Simulation summary

## [InI2(H2O)4]⁺ dissolved in water, distorted octahedral, singlet
B3LYP-D4/C-PCM with no outer waters results
highest harmonic wavenumber: 3795 cm-1

## aqueous-phase [La(HSO4)(H2O)7]2+, square antiprismatic, singlet, ligand bound by 1 sulfuryl O, protonated at sulfuryl O; ligand, in any protonation state: sulfate
B3LYP-D4/C-PCM with no outer waters results
highest harmonic wavenumber: 3840 cm-1

## aqueous-phase [Cu(C6H15NO3)(H2O)]2+, trigonal bipyramidal, doublet, ligand bound by 3 alcohol OH and 1 amine N, protonated at coordinated alcohol O ×3; ligand, in any protonation state: triethanolamine
B3LYP-D4/C-PCM with no outer waters results
remark: a structure keeps a stray imaginary mode
highest harmonic wavenumber: 3800 cm-1

## [Ge(C2H3O2)2(OH)3]⁻(aq), trigonal bipyramidal, singlet, ligand bound by 2 carboxyl O; ligand, in any protonation state: acetate
B3LYP-D4/C-PCM with no outer waters results
highest harmonic wavenumber: 3793 cm-1

## aqueous [Ce(C3H2O4)2(H2O)4], square antiprismatic, singlet, ligand bound by 4 carboxyl O; ligand, in any protonation state: malonate
B3LYP-D4/C-PCM with no outer waters results
highest harmonic wavenumber: 3835 cm-1

## [Ni(NH2OH)(OH)(H2O)4]⁺ dissolved in water, octahedral, triplet, ligand bound by 1 amine N, protonated at O on N; ligand, in any protonation state: hydroxylamine
B3LYP-D4/C-PCM with no outer waters results
highest harmonic wavenumber: 3828 cm-1

## [Cu(C5H10NO2S)(H2O)3]⁺ dissolved in water, octahedral, doublet, ligand bound by 1 amine N, 1 carboxyl O and 1 thioether S; ligand, in any protonation state: L-methioninate
B3LYP-D4/C-PCM with no outer waters results
highest harmonic wavenumber: 3846 cm-1

## aqueous-phase [CeF2(H2O)7]2+, tricapped trigonal prismatic, singlet
B3LYP-D4/C-PCM with no outer waters results
highest harmonic wavenumber: 3836 cm-1

## [Pt(C2H4NO2)(OH)(H2O)](aq), square planar, singlet, ligand bound by 1 amine N and 1 carboxyl O; ligand, in any protonation state: glycinate
B3LYP-D4/C-PCM with no outer waters results
highest harmonic wavenumber: 3780 cm-1

## [Mn(SO4)(OH)(H2O)4]⁻(aq), distorted octahedral, sextet, ligand bound by 1 sulfuryl O; ligand, in any protonation state: sulfate
B3LYP-D4/C-PCM with no outer waters results
highest harmonic wavenumber: 3833 cm-1

## aqueous [Sn(C6H4O2)2]²⁻, distorted seesaw, singlet, ligand bound by 4 phenolic O; ligand, in any protonation state: catecholate
B3LYP-D4/C-PCM with no outer waters results
highest harmonic wavenumber: 3184 cm-1

## [Ca(NH2OH)(OH)(H2O)6]⁺ dissolved in water, dodecahedral, singlet, ligand bound by 1 amine N, protonated at O on N; ligand, in any protonation state: hydroxylamine
B3LYP-D4/C-PCM with no outer waters results
highest harmonic wavenumber: 3852 cm-1

## [Ni(C5H7O2)2(H2O)2](aq), octahedral, triplet, ligand bound by 4 carbonyl O; ligand, in any protonation state: acetylacetonate
B3LYP-D4/C-PCM with no outer waters results
highest harmonic wavenumber: 3830 cm-1

## [GaF3(OH)(H2O)]⁻(aq), trigonal bipyramidal, singlet
B3LYP-D4/C-PCM with no outer waters results
highest harmonic wavenumber: 3824 cm-1

## aqueous [Ba(C6H6O7)(H2O)8], distorted bicapped square antiprismatic, singlet, ligand bound by 1 alcohol OH and 1 carboxyl O, protonated at carboxyl O and coordinated alcohol O; ligand, in any protonation state: citrate
B3LYP-D4/C-PCM with no outer waters results
highest harmonic wavenumber: 3852 cm-1

## [TiO(C2H4O2)(OH)2]²⁻ anion in water, distorted square pyramidal, singlet, ligand bound by 2 alcohol O; ligand, in any protonation state: ethylene glycol
B3LYP-D4/C-PCM with no outer waters results
highest harmonic wavenumber: 3818 cm-1

## [Rh(C6H5N3)(H2O)5]³⁺ complex in water, octahedral, singlet, ligand bound by 1 ring N, protonated at ring N; ligand, in any protonation state: benzotriazole
B3LYP-D4/C-PCM with no outer waters results
highest harmonic wavenumber: 3766 cm-1